First-principles data

PBEsol run on Zr7In (space group Fm-3m) finished: DOS near EF (about ±0.2 eV) = 1.338 states/eV per atom, arithmetic mean of the Voigt and Reuss shear moduli = 37.69 GPa, aggregate Young's modulus Y (VRH) = 100.4 GPa, elastic constant C11 = 125.7 GPa, elastic constant C12 = 86.54 GPa, elastic constant C44 = 58.36 GPa
r²SCAN run on CoGeSTe (space group Cm) finished: DOS near EF (about ±0.2 eV) = 0.518 states/eV per atom
HSE06 run on SrAg₂GaGe (space group I4mm) finished: DOS near EF (about ±0.2 eV) = 0.326 states/eV per atom, arithmetic mean of the Voigt and Reuss shear moduli = 29.22 GPa, aggregate Young's modulus Y (VRH) = 75.46 GPa, elastic constant C11 = 113.7 GPa, elastic constant C12 = 11.24 GPa, elastic constant C13 = 49.80 GPa
MS-B86bl run on TaRu₅ (space group Cmmm) finished: DOS near EF (about ±0.2 eV) = 0.958 states/eV per atom
PBEsol run on TiGaSb (space group P4/nmm) finished: DOS near EF (about ±0.2 eV) = 0.845 states/eV per atom, arithmetic mean of the Voigt and Reuss shear moduli = 54.07 GPa, aggregate Young's modulus Y (VRH) = 137.3 GPa, elastic constant C11 = 156.6 GPa, elastic constant C12 = 84.24 GPa, elastic constant C13 = 65.86 GPa
PBEsol run on LuYInGa (space group P4mm) (remark: doubtful) finished: DOS near EF (about ±0.2 eV) = 0.591 states/eV per atom, average Fermi velocity = 4.278 10⁵ m/s
r²SCAN run on Hf2RuRh (space group Fm-3m) finished: DOS near EF (about ±0.2 eV) = 0.763 states/eV per atom, average Fermi velocity = 4.171 10⁵ m/s
LDA run on B2 CoHf (remark: not the ground state) finished: DOS near EF (about ±0.2 eV) = 1.013 states/eV per atom, average Fermi velocity = 4.313 10⁵ m/s, spin polarization P close to the Fermi level = -7.17 %, largest on-site spin moment = 0.238 μ_B
r²SCAN run on 2H-TaS₂, +3% strain applied along the [11̄00] axis finished: DOS near EF (about ±0.2 eV) = 0.784 states/eV per atom
PBEsol run on Cu₃Sn (space group P6₃/mmc), +3% (112̄0) biaxial strain, out-of-plane dimension fixed finished: DOS near EF (about ±0.2 eV) = 0.295 states/eV per atom, E_strained − E_unstrained = 20.13 meV atom⁻¹, average in-plane stress (tensile positive) = 7.113 GPa
r²SCAN run on HfZrZnIn (space group I4/mmm), under 5 GPa finished: DOS near EF (about ±0.2 eV) = 0.757 states/eV per atom
r²SCAN run on MoIrSi (space group Imma) finished: DOS near EF (about ±0.2 eV) = 0.516 states/eV per atom, direction-averaged Drude plasma frequency = 4.379 eV, direction-averaged resistivity scaling figure of merit (ρ0λ) = 12.09 10⁻¹⁶ Ω m²